First-principles data

Compound & Case & Method & Remark & log₁₀ of the net reaction rate per surface site (s⁻¹) at 150 °C, side reactions ignored & log₁₀ of the net reaction rate per surface site (s⁻¹) at 250 °C, side reactions ignored & log₁₀ of the net reaction rate per surface site (s⁻¹) at 350 °C, side reactions ignored \\
\hline
a-SiO2 (4.1 OH/nm²) & reaction O-H* + RuO4 → O-RuO3(OH)* at a full inhibitor layer of (dimethylamino)trimethylsilane (bound by SiMe3(NMe2) + H* → SiC3H9* + C2H7N; 2.8 per nm²), 1.45 nm² cell, gas at 10 Pa & transition-state theory on rev-vdW-DF2//r²SCAN+rVV10 & not checked against measurements; one patch of a glass that a learned potential made; the product can fall back, so it assumes a further step that takes 1 s; the slab has a lower form; with estimated vibrations & -30.8 & -27.3 & -24.8 \\